First-principles data

ωB97M-V/C-PCM//B3LYP-D4 gives the reaction of HCl with Ge(OH)F$_2$–OSiH$_3$ (model compound for oxidized SiGe) that cleaves the Ge–O linkage in aqueous solution (3 extra explicit H2O, [preassociated etchant] = 1 M, associative alternative to the lowest-energy path found) (remark: this method missed its lab check) a Gibbs energy barrier at 25 °C (largest rise from the reactants or any minimum reached first) of 48.8 kJ/mol. HSE06 on r²SCAN geometries predicts that an O atom (bonded to 3 In; 2.91 Å from the defect) at an O vacancy holding one H (charge -1; as H on metal; the missing O was bonded to 3 In and 1 Ga; nearest metals Ga at 1.7 Å, In at 1.9 Å, In at 2.4 Å, In at 2.5 Å and In at 3.6 Å) in a-InGaO (In:Ga = 3:1) (remark: such values missed their lab check; a learned potential made the glass; it may ionize in a larger cell; metals trap two of the electrons, and in HSE06 such forms are almost never as stable as charge +1) has a quadrupole coupling C_Q of ¹⁷O of 4.13 MHz. DFT (r2SCAN) gives AlN in the flat-layer P6_3/mmc-type hexagonal structure (planarity imposed), with Mg on 4.17% and Ge on 4.17% of cation sites (fully relaxed Al$_{44}$Mg$_2$Ge$_2$N$_{48}$ supercell, one special quasi-random structure) (remark: the same calculation in HSE06 missed its lab check) a theoretical band gap (counting any defect levels) of 3.32 eV. RPBE on r²SCAN geometries predicts that titanium diffusing by the vacancy mechanism in divanadium nitride (V$_2$N) (P$\bar{3}$1m, #162) (on the V sublattice, in a pair with one V vacancy) (remark: not checked against measurements; a lower path may be missing; activation energies built on it missed their lab check) has a migration barrier (within the (001) plane) of 2.46 eV, a upper bound on the migration barrier (in all three dimensions) of 2.53 eV and a top of the highest hop in which the guest moves (above the lowest guest-vacancy pair) of 2.29 eV. r²SCAN+rVV10 with HSE06 band edges gives a chlorine interstitial defect ($\mathrm{Cl_{i}}$) in Ge$_4$SeS$_3$ (P$\bar{1}$, #2) (chemically ordered alloy, growth conditions giving the lowest formation energy, Δμ(Cl) = -1.44 eV with respect to elemental Cl) (remark: a lower state may be missing; not converged with the cell's size; not checked against measurements) a formation energy with Fermi level at valence band top (charge +3) of 1.69 eV, a formation energy with Fermi level at valence band top (charge +2) of 1.91 eV, a formation energy with Fermi level at valence band top (charge +1) of 0.98 eV, a formation energy with Fermi level at valence band top (charge -1) of 2.33 eV and a formation energy with Fermi level in mid gap of 1.52 eV. transition-state theory on HSE06-D3(BJ)//r²SCAN+rVV10 predicts that the etch step (*Si)2(*SiH)Si• + NF3(g) → (*Si)2(*SiH)SiF + NF2(g) (the dangling bond taking F from NF3) on (2×1) Si(100) with one hydrogen atom chemisorbed on each atom of the surface dimers (computational cell spanning 1.18 nm² in the surface plane) (remark: this method missed its lab check on barriers; semilocal DFT tends to lower or remove radicals' barriers) has a log10 of the rate of crossing the barrier in s⁻¹ (from the gas at 1 Torr, per free site, 25 °C) of 0.0, a log10 of the rate of crossing the barrier in s⁻¹ (from the gas at 1 Torr, per free site, 250 °C) of 1.4, a log10 of the rate of crossing the barrier in s⁻¹ (from the gas at 1 Torr, per free site, 600 °C) of 2.3 and a log10 of the rate constant of crossing the barrier in s⁻¹ (from the adsorbed state, 25 °C) of 8.8. PBE0-D3(BJ)/SMD//B3LYP-D4 with no outer waters predicts that the aqueous equilibrium [Sn(H2O)5]²⁺ + NH3 ⇌ [Sn(NH3)(H2O)4]²⁺ + H2O (remark: the same calculation in ωB97M-V/SMD missed its lab check; the method's mean absolute error on like measurements is 10.0 log units) has a log10 of the binding constant at 25 °C of 6.6. harmonic transition-state theory on RPBE//rev-vdW-DF2 predicts that the reaction Rh(EtCp)(CO)2* → Rh(cyclo[C(CHCH3)CHCHCHCH])(CO)2* + H* on Rh(111) precovered with 7.6 CO per nm² (1.57 nm² of surface per periodic cell) (remark: any barrier to entering the layer is left out; may be too fast, as any rise to the separated fragments isn't counted) has a log10 of the reaction probability per collision from the gas (300 °C, if the layer doesn't block it) of -19.9. HSE06 ΔSCF on r²SCAN geometries predicts that the metal atom (of those within 4 Å) whose 1s level changes most at an O vacancy (charge +2) in amorphous oxide with a metal composition of In:Ga:Zn = 1:4:1 (remark: not checked against measurements; a learned potential made the glass; without the cell's charged background, about 0.2 eV higher per unit of positive charge; most sites include a lasting rearrangement of the glass) has a core-level Zn 2p binding-energy shift (relative to its element's mean in the defect-free film, lowest of 8 sites where that is Zn) of -0.21 eV and a core-level Zn 2p binding-energy shift (relative to its element's mean in the defect-free film, highest of 8 sites where that is Zn) of 1.12 eV. transition-state theory on HSE06-D3(BJ)//r²SCAN+rVV10 predicts that the etch step (*O)3Si(OH) + H2O(g) + H2O(g) → (*O)2Si(OH)2 + *OH + H2O(g) (H2O breaking the Si-O back bond, with a second H2O as the proton's relay) on α-quartz SiO$_2$(10$\bar{1}$0) with 7.6 vicinal silanols per nm² (computational cell spanning 1.31 nm² in the surface plane) (remark: r2SCAN+rVV10 missed its lab check on barriers; a lower path may exist; the products lie above the transition state) has a log10 of the rate constant of crossing the barrier in s⁻¹ (from the adsorbed state, 25 °C) of -29.7, a log10 of the rate constant of crossing the barrier in s⁻¹ (from the adsorbed state, 250 °C) of -11.7 and a log10 of the rate constant of crossing the barrier in s⁻¹ (from the adsorbed state, 600 °C) of -2.0. r²SCAN+rVV10 predicts that a free-standing (001) film of 6 cation layers cut from antipolar orthorhombic (Pbca) ZrO2 (indexed on a 10.1 × 5.3 × 5.1 Å cell, bare, doped with 2 N for O and 1 O vacancy per 53 Å² cell, dopants in the outermost cation layer) (remark: this method missed its lab check; includes a lasting rearrangement of the host; the doped film is only metastable with the dopants in the middle; includes a rearrangement of a face with the dopants in the middle) has a segregation energy from the film's middle (negative if favorable) of -0.532 eV per N. LAK on r²SCAN geometries gives a Zn atom (bonded to 4 O; 3.33 Å from the defect) at interstitial H (charge -1; as a hydroxyl; nearest metals Zn at 2.3 Å, Zn at 2.4 Å, Ga at 2.6 Å, Zn at 2.9 Å and Ga at 2.9 Å) in a-GaZnO (Ga:Zn = 1:1) (remark: such values missed their lab check; a learned potential made the glass; metals trap two of the electrons; includes a lasting rearrangement of the glass) a quadrupole coupling C_Q of ⁶⁷Zn of 37.2 MHz. HSE06 on r²SCAN geometries gives an interstitial Sn impurity in hydrogenated silicon carbonitride dielectric (amorphous SiCN:H, [H] = 21 at.%) (midgap Fermi level) (remark: not checked against measurements; the glass is a bond-switching model; no lower charge was tried; the guest binds to a flaw of the glass in some cells) a most stable charge state of 0.00 e. harmonic transition-state theory on RPBE//rev-vdW-DF2 gives HfNI$_3$* → HfI$_3$* + N* on the Hf/N-terminated HfN(100) surface (remark: further bonds break past the saddle) a log10 of the forward rate constant in s⁻¹ (200 °C) of -22.9, a log10 of the forward rate constant in s⁻¹ (300 °C) of -16.7, a log10 of the forward rate constant in s⁻¹ (400 °C) of -12.3 and a log10 of the backward rate constant in s⁻¹ (300 °C, per site at unit coverages) of 7.3. r²SCAN+rVV10 gives the reaction Si-N + HBr → Si-Br + H-N of one molecule with one Si-N bond in amorphous Si$_4$O$_5$N$_2$ network (a single 1.73 Å bond taken as typical, Si under attack has 3 Si–O and 1 Si–N bonds, leaving N bridges 3 Si with angles of 111° and 117° to the attacked bond) (remark: this method missed its lab check on reaction energies; a learned potential made the glass; the attacked bond doesn't fully break) a reaction energy (from the free gas and the empty glass, negative if favourable) of 1.83 eV. LC-ωPBE-D3(BJ)/SMD//B3LYP-D4 predicts that the aqueous cleavage of the Sn-O bond of Sn(CH3)2(OH)-OSn(OH)2CH3 (a cluster model of a tin-oxo resist) by water (pure-water hydrolysis, 3 explicit water molecules added) (remark: this method missed its lab check; the change with temperature is unreliable; rough, as its top isn't a saddle; the metal has fewer neighbors than in many solids, so may react far more easily than its film; the metal may hold too few waters; ωB97M-V's barriers on metals are below measured ones; forms with a further bridge, which can be much lower, were left out) has a log10 of the Eyring rate per bond in s⁻¹ (80 °C, in pure water) of 8.2 and a log10 of the Eyring rate per bond in s⁻¹ (160 °C, in pure water) of 7.4. r²SCAN+rVV10 gives the etch step (*N)HfF3 + HCl(g) → *NH + HfClF3(g) (HCl breaking the last Hf-N back bond; once the site has reacted with 2 HF; Hf in place of the reacting Si atom; the site also has a dative bond to *NH2) on β-Si3N4(0001) with 6.0 NH2 and 6.0 NH per nm² (1.50 nm² cell) (remark: not checked against measurements; a proton is already shared or passed in the adsorbed state) an adsorption energy before reaction (negative if bound) of -1.12 eV. r²SCAN-D4//ωB97X-D3(BJ) predicts that the gas-phase dissociation CoCp(C2Me2)(CO) → Co(C2Me2)(CO) + Cp (C2Me2: 2-butyne) (remark: not checked against measurements; the double hybrid and the other functionals disagree) has a bond dissociation energy at 0 K of 3.10 eV. hybrid DFT (HSE06) predicts that substitutional tantalum (Ta_Hf) near the interface in an amorphous HfO$_2$-on-SiO$_2$ stack, both layers amorphous (0.1 Å from interface 2 in a-HfO$_2$, coordinated by 7 O) (remark: one site in one model) has a net spin moment (charge state -1) of 0.00 μB, a length of the Ta atom's shortest bond, to O (charge state -1) of 1.912 Å and an intrinsic atomic orbital (IAO) charge of the Ta atom (charge state -1) of 1.75 e. HISS predicts that tungsten substituting for germanium ($\mathrm{W_{Ge}}$) in rutile germanium(IV) oxide (P4$_2$/mnm, #136) (total spin moment of 1 μB in the +1 charge state and 2 μB in the 0 charge state) (remark: such barriers missed their lab check, and real ones can be far lower) has a classical capture barrier from the configuration-coordinate curves (electron capture at charge +1) of 0.02 eV, a Marcus capture barrier (electron capture at charge +1) of 0.02 eV, a classical capture barrier from the configuration-coordinate curves (hole capture at charge 0) of 2.30 eV and a Marcus capture barrier (hole capture at charge 0) of 2.27 eV. r²SCAN+rVV10//rev-vdW-DF2 gives SiH$_3$SiHSiH$_3$ adsorbed on the Si-terminated NbSi$_2$(10$\bar{1}$2) surface precovered with 13.7 Si atoms/nm² (1.53 nm² of surface per periodic cell) (remark: the same calculation in rev-vdW-DF2 missed its lab check on clean surfaces; an adsorbed state may be short-lived; the layer has a lower arrangement that the search missed) a change in adsorption energy from the clean surface (positive if weaker) of 0.72 eV. RPBE//r²SCAN+rVV10 predicts that the reaction Ni* + 2 F* + Ga(NMe2)3(g) → Ni vacancy + NiF(NMe2)(g) + GaF(NMe2)2(g) at a top Ni atom (originally bonded to 5 F) on NiF$_2$(110) slab (simulation cell with a 1.20 nm² cross-section parallel to the surface) (remark: r2SCAN+rVV10 missed its lab check on which materials etch) has an overall reaction energy per atom removed of 1.88 eV. DD-PBE0 on HSE06 geometries predicts that magnesium substituting for aluminum next to beryllium substituting for aluminum ($\mathrm{Mg_{Al}}$–$\mathrm{Be_{Al}}$) in aluminium nitride (AlN) (charge 0, spin 1, about C1 symmetry, nucleus: N with 1 Be at 1.70 Å, 2 Al at 1.92 to 1.95 Å and 1 Mg at 2.21 Å, 3.22 Å from the atom with the most spin) has an isotropic ¹⁴N hyperfine coupling a of 9.69 MHz, an axial ¹⁴N hyperfine coupling b (A∥ = a + 2b) of 16.5 MHz, a quadrupole coupling eQVzz/h of ¹⁴N of 5.45 MHz and a net spin on the atom (in its Voronoi cell) of 0.735 electrons. ωB97M-V/SMD//B3LYP-D4 gives the aqueous cleavage of the Si-H bond of SiH(SiH3)2-H (a cluster model of silicon) by HF (1 further explicit water, etchant at 1 mol/L, direct path with no adduct) (remark: this method missed its lab check) a Gibbs energy of the reactant complex relative to the separated reactants (25 °C) of 27.9 kJ/mol, a Gibbs energy of the transition state relative to the separated reactants (Si-F forms, Si-H breaks and H transfer, 25 °C) of 146.5 kJ/mol and a Gibbs energy of the product complex relative to the separated reactants (25 °C) of -36.8 kJ/mol.